GW (G0W0 from r2SCAN) gives a Li-on-Ag substitution (LiAg) (site 2 of 2) in KAgCdSe$_2$ (P-1) (substitution level 1/6) a theoretical widest band gap in the vicinity of the Fermi level of 2.807 eV and a theoretical energy separation between the highest filled and lowest empty states of 2.807 eV.
HISS+SOC predicts that a sheet of Cu2HfSe3 (P21/m) (1 layer) has an EA of 4.18 eV.
DFT (PBEsol) predicts that In$_2$Ga$_5$As$_6$Sb (R3m) (remark: doubtful: it relaxed to a cell whose proportions differ from the given one's by over 8%) has a theoretical energy separation between the highest filled and lowest empty states of 0.000 eV.
DFT (PBEsol) predicts that the (0 1 0) surface of Ta$_2$SnO$_6$ (C2/m) (7.7 Å thick film) has a surface energy γ of 0.62 J m-2.
r2SCAN meta-GGA predicts that Sb substituting for W in TiW2NbSe8 (P-6m2) (1 in 8) (remark: doubtful: the cells may differ in a second way, such as a distortion that only some of them made, so their differences needn't come from the stated change) has a density of states N(E) averaged over approximately E$_F$ ± 0.4 eV of 0.390 states/eV per atom.
optB88-vdW predicts that a neutral vacant Zr site (VZr) (site 1 of 5) in Hf$_2$Zr$_5$C$_3$N$_4$ (Cm) (42-atom host supercell) has a density of states N(E) averaged over approximately E$_F$ ± 0.4 eV of 0.242 states/eV per atom.
DFT (PBEsol) predicts that Sc$_4$TiN$_5$ (I4/mmm) has a formation energy per atom of -2.04 eV atom⁻¹.
DFT (PBEsol) predicts that an Al-on-Si substitution (AlSi) in Co$_3$Si (Fm-3m) (substitution level 1/8) has a density of states N(E) averaged over approximately E$_F$ ± 0.4 eV of 1.260 states/eV per atom, a spin polarization ratio near the Fermi energy of -64.28 %, a net magnetic moment of the simulation cell (spin only) of 29.3 μB and a largest local spin magnetic moment μ$_{spin}$ of 1.506 μB.